tetragonal HfZrNb$_{2}$Si$_{2}$ (space group No. 107); r2SCAN; single-crystal elastic constant C11: 202 GPa; single-crystal elastic constant C12: 177 GPa; single-crystal elastic constant C13: 85.4 GPa; single-crystal elastic constant C33: 335 GPa; single-crystal elastic constant C44: 90.3 GPa; single-crystal elastic constant C66: 144 GPa
triclinic InV$_{3}$O$_{8}$ (space group No. 1); r²SCAN+U; single-crystal elastic constant C45: -0.7 GPa; single-crystal elastic constant C46: 0.2 GPa; single-crystal elastic constant C56: -0.4 GPa
triclinic C$_{20}$H$_{8}$F$_{12}$N$_{2}$O$_{8}$Ru$_{2}$ (space group No. 2); r²SCAN+rVV10; single-crystal elastic constant C24: -1.6 GPa; single-crystal elastic constant C25: -1.4 GPa; single-crystal elastic constant C26: -0.2 GPa; single-crystal elastic constant C34: 13.0 GPa; single-crystal elastic constant C35: 2.2 GPa; single-crystal elastic constant C36: -1.4 GPa
monoclinic Nb$_{9}$O$_{21}$(PO$_{4}$) (space group No. 5); r2SCAN; single-crystal elastic constant C44: 53.1 GPa; single-crystal elastic constant C55: 100 GPa; single-crystal elastic constant C66: 53.2 GPa; single-crystal elastic constant C15: -61.8 GPa; single-crystal elastic constant C25: -0.2 GPa; single-crystal elastic constant C35: 61.0 GPa
Cr2AlB2 (space group Cmmm); r2SCAN; single-crystal elastic constant C11: 505 GPa; single-crystal elastic constant C12: 94.2 GPa; single-crystal elastic constant C13: 73.3 GPa; single-crystal elastic constant C22: 423 GPa; single-crystal elastic constant C23: 108 GPa; single-crystal elastic constant C33: 388 GPa
rhombohedral NiRh$_{2}$Sn$_{4}$ (space group No. 166); r2SCAN; single-crystal elastic constant C11: 167 GPa; single-crystal elastic constant C12: 108 GPa; single-crystal elastic constant C13: 93.0 GPa; single-crystal elastic constant C33: 179 GPa; single-crystal elastic constant C44: 72.5 GPa; single-crystal elastic constant C14: 7.3 GPa
Hf4TiIn3 (space group P4/mmm); r2SCAN; single-crystal elastic constant C11: 192 GPa; single-crystal elastic constant C12: 45.7 GPa; single-crystal elastic constant C13: 87.2 GPa; single-crystal elastic constant C33: 142 GPa; single-crystal elastic constant C44: 79.3 GPa; single-crystal elastic constant C66: 20.0 GPa
Sr6ON2F3 (space group C2/m); r2SCAN; single-crystal elastic constant C46: -12.3 GPa
orthorhombic ScFeZn (space group No. 74); r2SCAN; single-crystal elastic constant C11: 199 GPa; single-crystal elastic constant C12: 43.9 GPa; single-crystal elastic constant C13: 58.6 GPa; single-crystal elastic constant C22: 154 GPa; single-crystal elastic constant C23: 74.2 GPa; single-crystal elastic constant C33: 160 GPa
monoclinic InGa$_{2}$AlS$_{6}$ (space group No. 15); r2SCAN; single-crystal elastic constant C46: 17.0 GPa
monoclinic AgGe$_{2}$AsS$_{6}$ (space group No. 15); r2SCAN; single-crystal elastic constant C46: -1.0 GPa
monoclinic Sc$_{5}$HfN$_{4}$ (space group No. 12); r2SCAN; single-crystal elastic constant C44: 78.0 GPa; single-crystal elastic constant C55: 107 GPa; single-crystal elastic constant C66: 125 GPa; single-crystal elastic constant C15: -13.2 GPa; single-crystal elastic constant C25: 1.7 GPa; single-crystal elastic constant C35: 3.6 GPa
monoclinic Sr$_{3}$Ag$_{2}$Ge$_{4}$ (space group No. 12); r2SCAN; single-crystal elastic constant C11: 79.0 GPa; single-crystal elastic constant C12: 37.5 GPa; single-crystal elastic constant C13: 33.5 GPa; single-crystal elastic constant C22: 98.7 GPa; single-crystal elastic constant C23: 39.7 GPa; single-crystal elastic constant C33: 90.6 GPa
C26H22MnN12 (space group P-1); r²SCAN+rVV10; single-crystal elastic constant C44: 4.0 GPa; single-crystal elastic constant C55: 5.8 GPa; single-crystal elastic constant C66: 8.0 GPa; single-crystal elastic constant C14: 0.6 GPa; single-crystal elastic constant C15: 4.5 GPa; single-crystal elastic constant C16: -2.0 GPa
tetragonal AgCuAl$_{2}$Te$_{4}$ (space group No. 121); r²SCAN+rVV10; single-crystal elastic constant C11: 73.1 GPa; single-crystal elastic constant C12: 48.0 GPa; single-crystal elastic constant C13: 45.4 GPa; single-crystal elastic constant C33: 72.7 GPa; single-crystal elastic constant C44: 27.6 GPa; single-crystal elastic constant C66: 30.1 GPa
Al9CrO12(BO3)2 (space group P1); r²SCAN+U; single-crystal elastic constant C24: -2.6 GPa; single-crystal elastic constant C25: -1.3 GPa; single-crystal elastic constant C26: 0.9 GPa; single-crystal elastic constant C34: 0.4 GPa; single-crystal elastic constant C35: -0.8 GPa; single-crystal elastic constant C36: 1.9 GPa